DFT results

Compound  Case  Method  Remark  Energy barrier to migration parallel to [-110] [eV]
Al_ad on fcc Al(331)  bigger slab supercell, 135 atomic sites, without reconstruction  DFT-PBEsol  the same calculation in r2SCAN missed its lab check  0.43